Formula	Symmetry	Case	Theory	Remark	Result
InGaZnO4	P2/m	P on O's site, Ga and Zn ordered in rows, charge 0, spin 1/2, on the O site with 2 Ga and 2 Zn at a mean 2.03 Å, about Cs symmetry, nucleus: O with 2 Ga at 1.86 to 1.87 Å and 1 Zn at 2.04 Å, 2.96 Å from the atom with the most spin	HSE06	this charge is never the stable one	¹⁷O hyperfine coupling (Axx + Ayy + Azz)/3 -29.8 MHz; anisotropic ¹⁷O hyperfine coupling constant b (A∥ = a + 2b) -6.42 MHz; ¹⁷O nuclear quadrupole coupling e²Qq/h 6.43 MHz; η 0.39; Voronoi spin population of the atom 0.038 electrons; s-projected spin magnetization within the atom's PAW sphere 0.004 electrons
3-hexyne adsorbed on α-cristobalite SiO2(101) with 2.4 OSiMe3 and 2.4 OH per nm²	-	coverage 0.61 per nm², reacted: C7H13 (with CH3 from the surface, on Si)	RPBE-D3//r2SCAN+rVV10	not checked against measurements; one of several forms of this termination; other products may be lower	reactive adsorption energy from the gas (negative if exothermic) -1.43 eV
POF3* dissociation to PF3* + O* at the (0001) surface of ruthenium	-	-	rev-vdW-DF2	not checked against measurements	reaction energy relative to isolated adsorbed species, without coadsorbate interactions -1.16 eV
m-HfO2	-	In substituting for Hf complexed with a vacant O site, O site with Hf coordination number 3 and average bond distance 2.08 Å, supercell moment 1 μB for charge 0, 0 μB for charge -1	DD-r2SCAN + one-dimensional multiphonon theory with HSE06 coupling	one charge is never the lowest (negative U); one vibration describes it poorly; depends on where the coupling is taken; such values missed their lab check badly, and real capture can be far faster	direct non-radiative multiphonon capture cross-section for electrons at 300 K, defect initially in charge state 0 6.8e-19 cm²